KFe₂(PO₄)₂ in #14 by r2SCAN+U -> mean Bader basin volume (K) 20.1 Å³, mean Bader basin volume (Fe) 9.2 Å³, mean Bader basin volume (P) 2.8 Å³, mean Bader basin volume (O) 15.0 Å³
Y₂Rh₆B in #225 by r²SCAN -> mean Bader basin volume (Y) 12.7 Å³, mean Bader basin volume (Rh) 17.4 Å³, mean Bader basin volume (B) 6.3 Å³
CsC₁₀ in #204 by r²SCAN -> mean Bader basin volume (Cs) 36.6 Å³, mean Bader basin volume (C) 10.0 Å³
Pt₆AgIn₈ in #148 by r²SCAN -> mean Bader basin volume (Pt) 23.0 Å³, mean Bader basin volume (Ag) 17.8 Å³, mean Bader basin volume (In) 18.0 Å³
Ba₃Pd₂Au₂Ge₄ in #71 by r²SCAN -> mean Bader basin volume (Ba) 26.3 Å³, mean Bader basin volume (Pd) 21.3 Å³, mean Bader basin volume (Au) 30.2 Å³, mean Bader basin volume (Ge) 22.8 Å³
K₂UO₂S₂ in #12 by r²SCAN -> mean Bader basin volume (K) 20.8 Å³, mean Bader basin volume (U) 16.5 Å³, mean Bader basin volume (O) 16.7 Å³, mean Bader basin volume (S) 35.0 Å³
Tl₂SeBr₂Cl₄ in #139 by r2SCAN+rVV10 -> mean Bader basin volume (Tl) 30.2 Å³, mean Bader basin volume (Se) 13.9 Å³, mean Bader basin volume (Br) 31.2 Å³, mean Bader basin volume (Cl) 27.5 Å³
ordered La₂ZnGa₀.₅Al₀.₅ in #166 by r²SCAN -> mean Bader basin volume (La) 25.5 Å³, mean Bader basin volume (Zn) 26.0 Å³, mean Bader basin volume (Ga) 31.1 Å³, mean Bader basin volume (Al) 31.0 Å³
Sr₃Ru₄O₁₂ in #139 by r²SCAN -> mean Bader basin volume (Sr) 14.9 Å³, mean Bader basin volume (Ru) 10.2 Å³, mean Bader basin volume (O) 12.3 Å³
MgAg₆Ga in #123 by r²SCAN -> mean Bader basin volume (Mg) 6.2 Å³, mean Bader basin volume (Ag) 19.2 Å³, mean Bader basin volume (Ga) 15.8 Å³
Tl₄HgCl₆ in #128 by r2SCAN+rVV10 -> mean Bader basin volume (Tl) 28.5 Å³, mean Bader basin volume (Hg) 19.9 Å³, mean Bader basin volume (Cl) 28.6 Å³
Y₂GeP in #63 by r²SCAN -> mean Bader basin volume (Y) 16.0 Å³, mean Bader basin volume (Ge) 28.3 Å³, mean Bader basin volume (P) 31.6 Å³